DFT results

Task: estimate the DFT-r2SCAN result for a missing oxygen atom adjacent to germanium substituting for lanthanum in hexagonal lanthana in P-3m1, no. 164 (charge +1, on the O site with 4 La at 2.37 to 2.45 Å, atom: O with 1 Ge at 1.92 Å and 3 La at 2.37 to 2.41 Å, 1.9 Å from the defect).
Answer: net Bader charge on O in the ground state -1.38 e and Δq_Bader(O) relative to the pristine bulk -0.01 e

Q: What does DFT-HSE06 give for gadolinium substituting for zinc in ZnTe (zinc telluride) in F-43m, no. 216 (remark: spin-orbit coupling matters here, and is left out; this method missed its lab check; 4f levels left out)?
A: The trap level E_t − E_v (1+/0) is 1.92 eV and the trap depth E_c − E_t (1+/0) is 0.41 eV.